{"formula": "CrMo2Au12", "sg": "No. 87", "xc": "PBEsol", "magnetic moment per atom [μB/atom]": 0.46}
{"formula": "WCo3", "sg": "No. 59", "xc": "r2SCAN", "magnetic moment per atom [μB/atom]": 0.47}
{"formula": "NiAu2", "sg": "No. 12", "xc": "PBEsol", "magnetic moment per atom [μB/atom]": 0.09}
{"formula": "GdPtP", "sg": "No. 187", "xc": "PBEsol", "magnetic moment per atom [μB/atom]": 2.36}
{"formula": "CoNi4", "sg": "No. 12", "xc": "BLYP", "magnetic moment per atom [μB/atom]": 0.84}
{"formula": "KMnVF6(11-20) slab", "sg": "No. 149", "case": "10.9 Å thin film", "xc": "HISS", "magnetic moment per atom [μB/atom]": 0.78}
{"formula": "Fe2Co2Ge", "case": "(0001)-oriented slab, about 12 Å thick, orientation given in the ordered crystal's axes, with nickel in place of the outermost iron", "xc": "PBEsol", "magnetic moment per atom [μB/atom]": 1.17}
{"formula": "Cs2NiCl5(100) slab", "sg": "No. 107", "case": "7.2 Å thin film", "xc": "HSE06", "magnetic moment per atom [μB/atom]": 0.12}
{"formula": "V6Fe7(10-11) slab", "sg": "No. 166", "case": "7.8 Å thin film", "xc": "r2SCAN", "remark": "doubtful", "magnetic moment per atom [μB/atom]": 1.18}
{"formula": "MnFe2Ni", "sg": "I4/mmm", "case": "(100) surface, 5.2 Å film", "xc": "PBEsol", "remark": "doubtful", "magnetic moment per atom [μB/atom]": 1.68}
{"formula": "Fe4CoSi", "sg": "P4/mmm", "xc": "N12", "magnetic moment per atom [μB/atom]": 1.65}
{"formula": "Co3Al2B2(100) slab", "sg": "No. 65", "case": "7.3 Å thin film", "xc": "vdW-DF-C09", "magnetic moment per atom [μB/atom]": 0.08}
{"formula": "FeNi2(001) slab", "sg": "No. 63", "case": "8.7 Å thin film", "xc": "r2SCAN+rVV10", "magnetic moment per atom [μB/atom]": 1.51}
{"formula": "PtNi8(110) slab", "sg": "No. 139", "case": "10.6 Å thin film", "xc": "HSE06", "remark": "doubtful: the cells may be in different spin or electronic states, so their differences needn't come from the stated change", "magnetic moment per atom [μB/atom]": 0.84}
{"formula": "Nb2VS6", "sg": "No. 8", "xc": "LDA", "magnetic moment per atom [μB/atom]": 0.00}
{"formula": "FeIn2S4 (iron indium sulfide)", "sg": "No. 121", "case": "(101) facet, 4.9 Å thin film", "xc": "LDA+SOC", "magnetic moment per atom [μB/atom]": 0.57}